DFT results

According to DFT (PBEsol), Al2CoGa (space group #63) has an average DOS within approximately ±0.2 eV of the Fermi level of 0.380 states/eV per atom, a Hill-averaged shear modulus G_H of 58.04 GPa, an E_VRH of 149.5 GPa, a VRH Poisson's ratio of 0.288, a longitudinal sound velocity v_l (polycrystalline) of 5.969 km/s and an isotropic aggregate V_S of 3.256 km/s. According to r2SCAN meta-GGA, Cu4Ni3Rh (space group #139) (15 GPa) has an average DOS within approximately ±0.2 eV of the Fermi level of 1.111 states/eV per atom, a spin polarisation in the vicinity of the Fermi level of -64.71 % and a maximum site-projected spin moment of 0.549 Bohr magnetons. According to DFT-LDA, Au2GeS2Se2Zn (space group #42) has an average DOS within approximately ±0.2 eV of the Fermi level of 0.084 states/eV per atom. According to PBEsol+SOC, BaRu2SiP (space group I4mm) has an average DOS within approximately ±0.2 eV of the Fermi level of 0.396 states/eV per atom. According to r2SCAN meta-GGA, Ni3Fe (space group I4/mmm) (on the lattice of Ni3Al) (remark: doubtful: the average over energy may be far from the value at the Fermi level itself, and can even change the other way) has an average DOS within approximately ±0.2 eV of the Fermi level of 0.884 states/eV per atom. According to r²SCAN+rVV10, Ca2N (dicalcium nitride) (space group #166) has an average DOS within approximately ±0.2 eV of the Fermi level of 0.273 states/eV per atom and an average Fermi velocity of 5.057 10⁵ m/s. According to BLYP, AlCu7 (space group #187) has an average DOS within approximately ±0.2 eV of the Fermi level of 0.242 states/eV per atom. At the r2SCAN meta-GGA level, ScNb4Fe5 (space group P4/mmm) (+2.4% uniaxial strain along [100], other dimensions held) shows an average DOS within approximately ±0.2 eV of the Fermi level of 0.722 states/eV per atom, a spin polarisation in the vicinity of the Fermi level of 44.11 % and a maximum site-projected spin moment of 1.695 Bohr magnetons.